formula & space group & theory & rigidity modulus [GPa] & modulus of elasticity in tension [GPa] \\
\hline
Co9Ti3Si16B2O50 & P-1 & r2SCAN+U+rVV10 & 38 & 99 \\
Li4Cd2As2S & P-3m1 & r2SCAN+rVV10 & 30 & 75 \\
BiSc2O3F3 & P31m & r2SCAN+rVV10 & 38 & 94 \\
Fe2Co3Al & P-3m1 & r²SCAN & 123 & 308 \\
Ba7Sr16CaFe16N32 & P1 & r²SCAN & 21 & 56 \\
Mn4Pd9In3 & I4/mmm & r²SCAN & 50 & 134 \\
CrTi3N4 & Pm-3m & r²SCAN & 196 & 478 \\
CaHgSn2As2 & P-3m1 & r2SCAN+rVV10 & 23 & 57 \\
KRh2GeO6 & P21/m & r²SCAN & 36 & 92 \\
LiLa4Te5 & I4 & r2SCAN+rVV10 & 25 & 65 \\
Y3Bi2O & P4/nmm & r²SCAN & 38 & 97 \\
Zn4GaSbSe8 & P-4 & r2SCAN+rVV10 & 25 & 62 \\
TiMo6S14Br12 & R-3m & r2SCAN+D4 & 9 & 23 \\
Hg3CdTe2S2 & C2 & r2SCAN+rVV10 & 14 & 37 \\
InAl4Sb5 & Imm2 & r2SCAN+rVV10 & 30 & 76 \\
6H-barium germanate & - & r²SCAN & 98 & 244 \\
MgPdCd2 & P4/mmm & PBEsol & 30 & 81 \\
CsCl-type cobalt monosilicide & - & r²SCAN & 92 & 242 \\
Mg14BeAl & P4/mmm & r²SCAN & 18 & 47 \\
TaNbO5 & C2 & r²SCAN & 70 & 179 \\
Li2BeO2 & Ibam & r²SCAN & 78 & 191 \\
MgSnO2(OH)2 & C2/m & r²SCAN & 43 & 112 \\
FeCu2Al2 & I4/mmm & r²SCAN & 87 & 214 \\
Zr3Ni3As4 & I-43d & r2SCAN+rVV10 & 79 & 202 \\
NiRuSb6 & Pn-3 & r²SCAN & 58 & 144 \\
V3Be2Si & Cmcm & r²SCAN & 101 & 256 \\
Sr2Fe2O5 & Ima2 & r2SCAN+U & 57 & 149 \\
CoOsSiP7 & Pc & r²SCAN & 113 & 268 \\
KTi18Ga6C9O6 & P-31m & r²SCAN & 62 & 156 \\
CrTa16Mo7O48 & P-1 & r2SCAN+U & 64 & 164 \\
Ti7O6N2 & Fm-3m & r²SCAN & 119 & 304 \\
SnB2O4 & R-3 & r²SCAN & 18 & 37 \\